PrCu2Ge2 (I4/mmm): theory against experiment

### Lattice constant a
| source | value | notes |
|---|---|---|
| PBEsol | 4.08 Å | calculated |
| measured | 4.154 Å | CeAl2Ga2 type |

### Lattice constant c
| source | value | notes |
|---|---|---|
| PBEsol | 10.16 Å | calculated |
| measured | 10.206 Å | CeAl2Ga2 type |